Calculated properties

gaseous WO(NH2)2, name: diamidooxotungsten; G0W0@ωB97X-D3(BJ)//ωB97X-D3(BJ) (remark: not checked against measurements); vertical ionization energy from occupied level 7 (counted from the HOMO, degenerate levels as one): 14.5 eV; vertical ionization energy from occupied level 8 (counted from the HOMO, degenerate levels as one): 15.2 eV; vertical ionization energy from occupied level 9 (counted from the HOMO, degenerate levels as one): 17.3 eV; vertical ionization energy from occupied level 10 (counted from the HOMO, degenerate levels as one): 26.8 eV; vertical ionization energy from occupied level 11 (counted from the HOMO, degenerate levels as one): 27.6 eV
gaseous MoCp(allyl)(CO)2, name: (allyl)dicarbonyl(cyclopentadienyl)molybdenum; G0W0@ωB97X-D3(BJ)//ωB97X-D3(BJ) (remark: not checked against measurements); vertical ionization energy from occupied level 7 (counted from the HOMO, degenerate levels as one): 13.5 eV; vertical ionization energy from occupied level 8 (counted from the HOMO, degenerate levels as one): 14.2 eV; vertical ionization energy from occupied level 9 (counted from the HOMO, degenerate levels as one): 14.2 eV; vertical ionization energy from occupied level 10 (counted from the HOMO, degenerate levels as one): 14.3 eV; vertical ionization energy from occupied level 11 (counted from the HOMO, degenerate levels as one): 14.6 eV; vertical ionization energy from occupied level 12 (counted from the HOMO, degenerate levels as one): 14.6 eV